DFT results

| crystal | case | theory | remark | log10 of the desorption rate constant in s⁻¹ (200 °C) | log10 of the desorption rate constant in s⁻¹ (300 °C) | log10 of the desorption rate constant in s⁻¹ (400 °C) |
|---|---|---|---|---|---|---|
| Si-terminated MoSi2(10-11) slab (hexagonal bulk structure) with MoO2I adsorbed | - | detailed balance with unit sticking on rev-vdW-DF2 | this method missed its lab check on binding energies | -32.3 | -23.4 | -17.1 |
| MoO2Br2 adsorbed on the Mo(111) surface | - | detailed balance with unit sticking on RPBE//rev-vdW-DF2 | the same calculation in rev-vdW-DF2 missed its lab check on binding energies | -29.1 | -20.8 | -15.1 |
| cyclo[CH2CH2CH2CHCH] adsorbed on Si-terminated Mo5Si3(110) | - | detailed balance with unit sticking on optB88-vdW//rev-vdW-DF2 | the same calculation in rev-vdW-DF2 missed its lab check on binding energies | 2.4 | 5.1 | 7.0 |
| SiCl4 adsorbed on Rh(111) | - | detailed balance with unit sticking on optB88-vdW//rev-vdW-DF2 | the same calculation in rev-vdW-DF2 missed its lab check on binding energies | 9.2 | 10.2 | 10.9 |
| Ru/Si-terminated CsCl-structured RuSi(110) with adsorbed cyclo[CH2CH2CH2CHCH] | - | detailed balance with unit sticking on optB88-vdW//rev-vdW-DF2 | the same calculation in rev-vdW-DF2 missed its lab check on binding energies | 7.4 | 9.2 | 10.4 |
| AlF3 adsorbed on Ru(0001) | - | detailed balance with unit sticking on r²SCAN+rVV10//rev-vdW-DF2 | the same calculation in rev-vdW-DF2 missed its lab check on binding energies | -4.0 | -0.5 | 2.0 |
| Br(ads) on tetragonal WSi2(112), Si-terminated | - | detailed balance with unit sticking on r²SCAN+rVV10//rev-vdW-DF2 | the same calculation in rev-vdW-DF2 missed its lab check on binding energies | -22.0 | -15.8 | -11.4 |
| N(CH3)3 adsorbed on Al/Ni-terminated NiAl(110) | - | detailed balance with unit sticking on optB88-vdW//rev-vdW-DF2 | the same calculation in rev-vdW-DF2 missed its lab check on binding energies | 6.1 | 7.9 | 9.2 |
| adsorbed Ti(CH3)Cl3 on Si–Ti-terminated C54-TiSi2(131) (lattice constants ordered a < b < c) | - | detailed balance with unit sticking on optB88-vdW//rev-vdW-DF2 | the same calculation in rev-vdW-DF2 missed its lab check on binding energies; some starts fell apart, so it may be short-lived | -13.9 | -8.3 | -4.3 |
| SiF4 adsorbed on Si-terminated IrSi(011) (axes b < a < c) | - | detailed balance with unit sticking on r²SCAN+rVV10//rev-vdW-DF2 | the same calculation in rev-vdW-DF2 missed its lab check on binding energies | 11.8 | 12.2 | 12.5 |
| AlH2(N,N′-dimethylacetamidinato) adsorbate on Al/Ir-terminated IrAl(110) | Me-amd: N,N'-dimethylacetamidinate | detailed balance with unit sticking on optB88-vdW//rev-vdW-DF2 | the same calculation in rev-vdW-DF2 missed its lab check on binding energies; a bond is so stretched that an adsorbate may be little more than its pieces | -21.5 | -14.7 | -10.0 |
| CH3CHO adsorbed on W(110) | - | detailed balance with unit sticking on optB88-vdW//rev-vdW-DF2 | the same calculation in rev-vdW-DF2 missed its lab check on binding energies | -4.6 | -0.7 | 2.0 |